Simulation summary

crystal, symmetry, system, experiment, method, remark, result
scheelite zirconium germanate(0 0 1) slab, -, t_film = 5.3 Å, -, DFT-PBE, -, electron affinity 3.6 eV
ScNaRbCsF₆, #216, -, -, DFT-PBEsol, -, lattice constant a 8.695 Å
2H-WS2, P63/mmc, "Ga substituting for W, under +4.5% of biaxial strain in the (0001) plane, 1 in 8", -, PET-OMat-S (machine-learned potential), doubtful: it includes the strain energy of another functional's geometry, substitution energy 3.6 eV
rock-salt scandium nitride(1 1 0) slab, #225, t_film = 9.5 Å, -, DFT (LDA), doubtful: it includes the strain energy of another functional's geometry, surface energy 3.0 J/m2
NbFeSb, F-43m, "Ge substituting for Sb, 1 in 8", -, DFT-r2SCAN, -, lattice constant a 5.899 Å; mean distance from the doped site to its 4 nearest neighbours 2.524 Å; change in volume per atom -1.273 %
zirconium tin sulfide ZrSnS₄, #164, "point defect Cl_S (site 2 of 4), substitution level 1/24", -, optB88-vdW, -, theoretical widest gap near the Fermi level 0.559 eV; theoretical gap between filled and empty levels 0.000 eV
Bi₃SbSeTe₅(0 1 0) slab, #8, t_film = 4.3 Å, -, optB88-vdW, doubtful: it includes the strain energy of another functional's geometry, surface energy 0.4 J/m2
NaYOS(11-20) slab, #156, t_film = 4.2 Å, -, DFT-PBE, -, ionization energy 4.9 eV
tungsten molybdenum nitride WMoN₂, #156, -, -, PW91, doubtful: it includes the strain energy of another functional's geometry, formation energy -0.2 eV/atom
L12 Au3Ag, Pm-3m, "(111) surface, 9.4 Å film", -, DFT-r2SCAN, -, work function 4.9 eV
boron nitride (BN), #187, "freestanding sheet, 1-layer", "BN (cubic, F-43m): electron affinity -0.3 eV", PBE0, -, electron affinity 0.7 eV
barium phosphide Ba₃P, #162, "point defect Sr_Ba, substitution level 1/18", -, DFT-PBEsol, -, density of states within about 0.4 eV of the Fermi level 1.330 states/eV per atom
Rb2PdAgF6, I4/mmm, "neutral Rb vacancy, 30-atom cell", -, DFT-PBEsol, -, mean outward shift of the defect site's first shell of neighbours 0.066 Å; largest shift of a host atom 0.119 Å
graphite (carbon), #194, "freestanding sheet, 1-layer", -, rev-vdW-DF2, -, cleavage energy 0.4 J/m2
hafnium zirconium titanium nitride HfZrTiN₃, #156, "point defect As_N (next to 3 Hf and 3 Zr), substitution level 1/12", -, SCAN, -, density of states within about 0.4 eV of the Fermi level 0.367 states/eV per atom
C49 hafnium disilicide(0 0 1) slab, -, t_film = 7.3 Å, -, DFT-r2SCAN, doubtful: it includes the strain energy of another functional's geometry, surface energy 1.6 J/m2
Co3NiSi8, Cmmm, "Fe substituting for Co (site 1 of 2), 1 in 6", -, DFT-r2SCAN, -, density of states within about 0.4 eV of the Fermi level 0.308 states/eV per atom
HfTi3O8, P2, "neutral Ti vacancy (site 3 of 3), 24-atom cell, from the pure elements", -, DFT-PBE, doubtful: it includes the strain energy of another functional's geometry, formation energy 15.9 eV
indium aluminum nitride In₂AlN₃, #36, -, -, MACE-MPA-0 (machine-learned potential), -, bulk modulus 132 GPa
HgCdSSe, #160, "point defect V_S⁰, -3% biaxial epitaxial strain on (0001) (ordered-phase indexing), 28-atom simulation cell, elemental phases as reference", -, DFT-PBEsol, -, formation energy 1.5 eV
SeS2, C2, -, -, PBEsol+D3(BJ), doubtful: it includes the strain energy of another functional's geometry, energy of mixing from Se and S in the P3221 structure 23.90 meV/atom
indium gallium aluminum arsenide InGaAlAs₃, #156, "point defect As_In⁰, cell size N_atoms = 24", -, DFT-r2SCAN, -, mean outward shift of the defect site's first shell of neighbours 0.021 Å; largest shift of a host atom 0.145 Å
γ-aluminum hydride, -, "point defect Ge_Al (site 2 of 2), 8.33% Ge-doped", -, AM05, doubtful, net spin moment of the cell 0.275 μB; largest spin moment on one atom 0.050 μB
intermetallic ThPdSn(1 1 0) slab, #216, t_film = 14.2 Å, -, rev-vdW-DF2, -, ionization energy 3.7 eV
orthorhombic cadmium diphosphide, -, "point defect V_P⁰ (site 1 of 2), 24-atom supercell, Cd-rich conditions", -, PET-OMat-S (machine-learned potential), -, formation energy 1.5 eV
Cu3TaSe2S2, Cmm2, -, -, rSCAN, doubtful: it includes the strain energy of another functional's geometry, energy of mixing from Cu3TaS4 and Cu3TaSe4 in the P-43m structure -3.405 meV/atom
WNbSSe₃, #25, "point defect Ta_Nb (next to 4 S and 2 Se), substitution level 1/4", -, optB88-vdW, doubtful: it includes the strain energy of another functional's geometry, substitution energy 0.0 eV
gallium aluminum arsenide Ga₂AlAs₃, #44, "(0 1 0) facet, t_film = 12.1 Å", -, DFT-r2SCAN, -, electron affinity 4.1 eV
yttrium oxychloride (YOCl), #129, "point defect V_Cl⁰, cell size N_atoms = 24", -, DFT (LDA), -, net spin moment of the cell 1 μB; largest spin moment on one atom 0.068 μB
TiMo3N2, Imm2, "(010) surface, 6.3 Å film", -, DFT-r2SCAN, -, work function 3.8 eV
Bi₂OS₂, #129, "freestanding sheet, 2L", -, PBE+D3(BJ), -, cleavage energy 0.7 J/m2
TaNbC2, R-3m, "neutral C vacancy (next to 6 Nb), 32-atom cell", -, DFT-PBE, -, mean outward shift of the defect site's first shell of neighbours 0.076 Å; largest shift of a host atom 0.076 Å